{"compound": "Mn2PAs", "space_group": "Pmc21", "system": "+1.5% biaxial strain in the (001) plane, other dimensions held", "method": "PBE", "mean distance to the nearest neighbour [Å]": 2.315, "shortest distance from As to its first shell of neighbours [Å]": 2.368, "longest distance from As to its first shell of neighbours [Å]": 2.482}
{"compound": "ZnIn2SnO6", "space_group": "R-3", "system": "on the lattice of ZnIn2GeO6", "method": "PBE", "mean distance to the nearest neighbour [Å]": 2.047, "mean distance from the Sn site to its 6 nearest neighbours [Å]": 2.039}